Task: estimate the DD-PBE0 on HSE06 geometries result for the Li$_{\mathrm{Zn}}$–V$_{\mathrm{Zn}}$ center in zinc oxide (ZnO) (charge -1, spin 1, about C1 symmetry, nucleus: Zn with 4 O at 1.90 to 2.02 Å, 3.92 Å from the atom with the most spin).
Answer: C$_Q$(⁶⁷Zn) 21.1 MHz and N↑ − N↓ in the atom's Voronoi cell 0.006 electrons

Q: What does r²SCAN on HSE06 geometries give for the Zn$_{\mathrm{Sn}}$–V$_{\mathrm{O}}$ center in cassiterite (SnO$_2$) (charge +1, spin 1/2, about Cs symmetry, nucleus: Zn with 4 O at 1.93 to 2.07 Å, part of the defect, 2.3 Å from the atom with the most spin)?
A: The C$_Q$(⁶⁷Zn) is 26.0 MHz and the N↑ − N↓ in the atom's Voronoi cell is -0.005 electrons.

Task: estimate the PBEsol on HSE06 geometries result for Zn on C's site in C (space group Fd-3m) (charge +1, spin 3/2, about Td symmetry, nucleus: Zn with 4 C at 1.82 Å, part of the defect, 1.82 Å from the atom with the most spin).
Answer: C$_Q$(⁶⁷Zn) 0.00 MHz and N↑ − N↓ in the atom's Voronoi cell 0.330 electrons

Task: estimate the PBEsol on HSE06 geometries result for Mn on Ga's site next to Zn on Ga's site in wurtzite GaN (space group P63mc) (charge -1, spin 2, about Cs symmetry, nucleus: Zn with 4 N at 2.02 to 2.09 Å, part of the defect, 3.11 Å from the atom with the most spin).
Answer: C$_Q$(⁶⁷Zn) 10.4 MHz and N↑ − N↓ in the atom's Voronoi cell 0.002 electrons